Calculated properties

CH<sub>3</sub>CCH* → CH<sub>3</sub>CC* + H* on Al/Cu-terminated θ-CuAl<sub>2</sub>(101) by harmonic transition-state theory on r²SCAN+rVV10//rev-vdW-DF2 (remark: the same calculation in rev-vdW-DF2 missed its lab check on barriers) -> log10 of the forward rate constant in s⁻¹ at 200 °C -3.4, log10 of the forward rate constant in s⁻¹ at 300 °C -0.4, log10 of the forward rate constant in s⁻¹ at 400 °C 1.7, log10 of the reverse rate constant in s⁻¹ at 300 °C, per site at unit coverages 3.7, log10 γ at 300 °C, γ = reaction probability per gas-surface collision -0.1
a-In–Ga–Zn–O with cation ratio In:Ga:Zn = 1:3:6, Ga atom (bonded to 4 O; 3.44 Å from the defect) at interstitial H (charge -1; as H on metal; nearest metals Zn at 1.6 Å, Zn at 1.8 Å, Ga at 2.5 Å, Zn at 3.1 Å and Zn at 3.3 Å) by r2SCAN (remark: such values missed their lab check; a learned potential made the glass; usually not the lowest form at this charge) -> C_Q(⁷¹Ga) 15.7 MHz, electric-field-gradient (EFG) asymmetry η 0.30
zinc-blende InP [F-43m], As on In's site, net spin 0 μB at charge +2 and 1 μB at charge +1 by HISS (remark: this method missed its lab check) -> E(2+/+) - E<sub>VBM</sub> 0.85 eV, E<sub>CBM</sub> - E(2+/+) 0.88 eV
alpha-quartz GeO2 [P3121], F on O's site next to a vacancy of O, charge 0, spin 1/2, about C1 symmetry, nucleus: O with 2 Ge at 1.76 to 1.77 Å, 4.38 Å from the atom with the most spin by HSE06 (remark: this charge is never the stable one) -> p-orbital spin population in the atom's PAW sphere 0.021 electrons
orthorhombic Hf0.5Zr0.5O2 between TiN(111) electrodes with 5.6 more O per nm², Ti atom (bonded to 3 N at 1.99 to 2.08 Å, 2 O at 2.17 to 2.27 Å and 1 Cl at 2.45 Å; bonded to the added Cl; in the electrode's outer plane that the polarization points towards) at interstitial Cl (1.5 Å into the orthorhombic Hf0.5Zr0.5O2 from the electrode's outer plane that the polarization points towards) in a stack by PBEsol ΔSCF on r²SCAN geometries (remark: atoms' shifts narrowly missed their lab check; one small model of the interface; the oxide has a head-to-head domain wall; includes a wider rearrangement of the stack; atoms move off their sites) -> Ti 2p chemical shift relative to the same atom in the absence of the defect -0.30 eV, initial-state component of the Ti 2p CLS vs. the same atom in the defect-free cell -0.39 eV, ΔE<sub>B</sub>^final(Ti 2p), screening term only, vs. the same atom without the defect 0.09 eV
(101)-oriented α-cristobalite SiO<sub>2</sub> with a single-silanol surface concentration of 4.9 × 10¹⁴ cm⁻², C atom (in a molecule with no bond to the surface; bonded to 3 H and N; one of 3 alike) of intact adsorbed AlH3(NMe3), coverage 0.61 per nm² by PBEsol ΔSCF on r²SCAN+rVV10 geometries (remark: its lab check passed, but had no case like this) -> binding energy E<sub>b</sub> of the carbon 1s level with respect to the vacuum level of the surface without adsorbates (calibrated to one measured line) 292.05 eV
a-In-Ga-O (cation ratio In:Ga = 1:5), O atom (bonded to 1 In and 3 Ga; to 1 In and 2 Ga without the defect; 3.67 Å from the defect) at interstitial H (charge -1; as a hydroxyl; nearest metals Ga at 2.6 Å, In at 2.7 Å, Ga at 2.8 Å, Ga at 3.1 Å and Ga at 3.2 Å) by LAK on r²SCAN geometries (remark: such values missed their lab check; a learned potential made the glass; metals trap two of the electrons, and in HSE06 such forms are almost never as stable as charge +1; includes a lasting rearrangement of the glass) -> C_Q(¹⁷O) -1.98 MHz
monoclinic HfO<sub>2</sub> [P2<sub>1</sub>/c, No. 14], F interstitial complexed with Ca on the Hf site (F<sub>i</sub>–Ca<sub>Hf</sub>), net spin 1 μB at charge -2 and 0 μB at charge -3, in a metastable form at charge -2 by DD-r²SCAN + one-dimensional multiphonon theory with HSE06 coupling (remark: one charge is never the lowest (negative U); the host also self-traps holes; from an extrapolated curve; near or past the s-wave limit, so it only shows fast capture; such values missed their lab check badly, and real capture can be far faster) -> direct nonradiative multiphonon hole capture cross section at T = 300 K, initial charge state -3 1.3e-14 cm²
pristine AlN (10-10) facet, surface Al atom (bonded to 3 N, and to As of the adsorbate; 0.1 Å below the adsorbate-free surface's top heavy atom) beside intact adsorbed AsH3, coverage 1.08 per nm² by PBEsol ΔSCF on r²SCAN+rVV10 geometries (remark: its lab check passed, but had no case like this; its calibration, in a metal, may not carry over; at best metastable, as a reacted form is lower) -> binding energy E<sub>b</sub> of the aluminum 2p3/2 level with respect to the vacuum level of the surface without adsorbates (calibrated to one measured line) 77.91 eV
Ruddlesden-Popper phase Ba<sub>4</sub>Ti<sub>3</sub>O<sub>10</sub>, (001) film at 0% biaxial strain, space group Fmm2, the ideal Ruddlesden-Popper cell's axes a ≤ b, single domain at 0 K and fixed strain by PBEsol (remark: the same calculation in r2SCAN+rVV10 missed its lab check; the cell is polar, so this may be a frozen ferroelectric's response) -> effective out-of-plane k value over ±1 MV/cm 39.0, field-induced polarization perpendicular to the film at 1 MV/cm 3.37 μC cm⁻², capacitive energy density at 1 MV/cm (E ⊥ film plane) 1.68 J/cm³
amorphous In-Zn oxide (In:Zn = 1:1), Zn atom (bonded to 4 O; 3.96 Å from the defect) at an O vacancy (charge +2; the missing O was bonded to 4 In; nearest metals In at 1.7 Å, In at 2.5 Å, In at 2.7 Å, In at 2.7 Å and Zn at 3.5 Å) by HSE06 on r²SCAN geometries (remark: such values missed their lab check; a learned potential made the glass; the structure isn't a minimum in HSE06) -> ⁶⁷Zn quadrupole coupling constant (C_Q) -18.1 MHz
gallium nitride GaN, F on the N site complexed with Be on the Ga site (FN–BeGa), charge -1, C1 but nearly Cs symmetry by RPBE at r²SCAN's lattice -> bond length r(F–Be) in the defect centre 1.625 Å
tungsten nitride W<sub>2</sub>N [I4<sub>1</sub>/amd, No. 141], Mn<sub>i</sub> diffusion by r2SCAN -> Bader charge of Mn in the lowest-energy configuration -0.04 e, m_Mn, lowest-energy state 0 Bohr magnetons, defect relaxation volume in the ground state 16.9 Å^3, d<sub>min</sub>(Mn-N) in the lowest-energy configuration 2.07 Å, d<sub>min</sub>(Mn-W) in the lowest-energy configuration 2.19 Å
clean (100) surface of germanium with p(2×2) ordering of buckled dimers, Cl atom (bonded to Ta; Cl-Ta 2.26 Å) of intact adsorbed TaCl5, coverage 0.78 per nm² by PBEsol ΔSCF on r²SCAN+rVV10 geometries (remark: not checked against measurements; less sure, as electrons probably drifted into a level that the hole pulls down) -> Cl 2p3/2 core-level shift vs. the mean of the 5 Cl atoms bonded to Ta in gas-phase TaCl<sub>5</sub> -1.73 eV
HF-induced splitting of ScF<sub>2</sub>(H<sub>2</sub>O)-OSc(OH)<sub>2</sub>(H<sub>2</sub>O) (Sc<sub>2</sub>O<sub>3</sub> model cluster) at its Sc–O bond under aqueous conditions, 3 further explicit waters, etchant at 1 mol/L, a path on which the metal first binds the new group by LC-ωPBE-D3(BJ)/SMD//B3LYP-D4 (remark: this method missed its lab check; the change with temperature is unreliable; the metal has fewer neighbors than in many solids, so may react far more easily than its film; the metal may hold too few waters; ωB97M-V's barriers on metals are below measured ones; forms with a further bridge, which can be much lower, were left out) -> log10 of the reaction rate per bond in 1/s from the Eyring equation at 80 °C with 1 M etchant 6.4
Si-N bond scission by aqueous HF in Si(NH<sub>2</sub>)<sub>3</sub>-NH<sub>2</sub> (a model cluster for Si3N4), 4 further explicit waters, etchant at 1 mol/L, associative path by DLPNO-CCSD(T)/CBS//B3LYP-D4 plus ωB97M-V/SMD solvation (remark: this method missed its lab check) -> Gibbs free energy of the reactant complex relative to the separated reactants at 25 °C 3.4 kJ/mol, activation free energy from the separated reactants to the first transition state (Si–F bond formation) at 25 °C 18.2 kJ/mol, ΔG of the adduct intermediate with respect to the separate reactants at 25 °C -46.8 kJ/mol, Gibbs energy of the Si–N cleavage transition state (TS2) at 25 °C measured from the reactants at infinite separation -28.3 kJ/mol, relative Gibbs energy of the post-reaction complex (25 °C, separated reactants as zero) -97.1 kJ/mol
B3-type BeO with Mg at 50% cation-site occupancy, stress-free, one quasi-random Be24Mg24O48 cell by r²SCAN+rVV10 (remark: not checked against measurements) -> a-axis length 4.174 Å
monoclinic ZrO<sub>2</sub> [P2<sub>1</sub>/c, No. 14], Ge on the Zr site complexed with Al on the Zr site (GeZr–AlZr), charge -3 by r2SCAN (remark: such values missed their lab check) -> ΔE<sub>B</sub>(O 1s) w.r.t. perfect bulk (initial-state approx., 1 atom, 3.1 Å from defect center) -0.36 eV, ΔE<sub>B</sub>(O 1s) w.r.t. perfect bulk (initial-state approx., 1 atom, 3.2 Å from defect center) -1.15 eV, initial-state O 1s core-level binding-energy shift relative to the perfect crystal (single atom 3.3 Å from the defect center, lower value of the 2 inequivalent sites at that distance) -0.75 eV, initial-state ΔE<sub>B</sub>(O 1s) w.r.t. perfect crystal (one atom at r = 3.3 Å from defect center, higher-valued of 2 site types at this r) -0.69 eV, ΔE<sub>B</sub>(O 1s) w.r.t. perfect bulk (initial-state approx., 1 atom, 3.8 Å from defect center) -0.49 eV, ΔE<sub>B</sub>(O 1s) w.r.t. perfect bulk (initial-state approx., 1 atom, 4.2 Å from defect center) -0.89 eV
a single Pd adatom on Re(0001) by transition-state theory on PBEsol with r²SCAN+rVV10's prefactor (remark: the same calculation in r2SCAN+rVV10 missed its lab check on barriers) -> surface-diffusion hop rate per path, lowest-barrier direction, 25 °C 980000 s⁻¹, surface-diffusion hop rate per path, lowest-barrier direction, 100 °C 1.9e+07 s⁻¹, surface-diffusion hop rate per path, lowest-barrier direction, 250 °C 5.7e+08 s⁻¹, surface-diffusion hop rate per path, lowest-barrier direction, 400 °C 3.8e+09 s⁻¹
C replacing one Si atom near the interface of the Si<sub>3</sub>N<sub>4</sub>/Si(001) stack after H addition, 3.8 Å into the Si from interface 1 by HSE06 (remark: one site in one model) -> integrated spin density in charge state -1 0.00 Bohr magnetons
a-In-Zn-O (cation ratio In:Zn = 1:3), O atom (bonded to 1 In and 2 Zn; to 1 In and 3 Zn without the defect; 3.51 Å from the defect) at an O vacancy (charge 0; the missing O was bonded to 4 Zn; nearest metals Zn at 1.2 Å, Zn at 1.5 Å, Zn at 2.6 Å, Zn at 3.0 Å and Zn at 3.0 Å) by HSE06 on r²SCAN geometries (remark: such values missed their lab check; a learned potential made the glass; it may ionize in a larger cell; includes a lasting rearrangement of the glass; the sign means little, as η is near 1) -> C_Q(¹⁷O) -4.03 MHz
amorphous MgSiO3, one Ne atom, at one cell's lowest site, centred 2.33 Å from the nearest atom of the undisturbed glass, closest contact Ne to O 2.54 Å by r²SCAN+rVV10 (remark: not checked against measurements; a learned potential made the glass) -> incorporation energy relative to the isolated gas species (negative if bound) 0.08 eV, zero-point correction to the dissolution energy 0.02 eV
reaction of the HF<sub>2</sub>⁻ anion with SiF<sub>3</sub>–OSiH<sub>3</sub> (model compound for SiO<sub>2</sub>) that cleaves the Si–O linkage in water, 3 further explicit waters, etchant at 1 mol/L, an alternative to the lowest path found, associative path by ωB97M-V/C-PCM//B3LYP-D4 (remark: this method missed its lab check) -> activation free energy at 25 °C (largest rise from the reactants or any earlier minimum) 25.2 kJ/mol
gallium arsenide GaAs, H interstitial complexed with Mg on the Ga site (H<sub>i</sub>–Mg<sub>Ga</sub>), charge -1, spin 1/2, about Cs symmetry, nucleus: Ga with 4 As at 2.44 to 2.46 Å, 7.95 Å from the atom with the most spin by HSE06 (remark: this charge is never the stable one; not fully relaxed; the isotropic part lacks core polarization) -> ⁶⁹Ga isotropic hyperfine coupling 174 MHz, anisotropic part (A∥ − a<sub>iso</sub>)/2 of the ⁶⁹Ga hyperfine interaction 5.65 MHz